Simulation summary

When InBiSb₂O₆ (Pc) is calculated with PBEsol+D3(BJ) (remark: doubtful: it includes the strain energy of another functional's geometry), the energy of mixing from BiSbO3 and InSbO3 in the Pna21 structure is 24.19 meV/atom.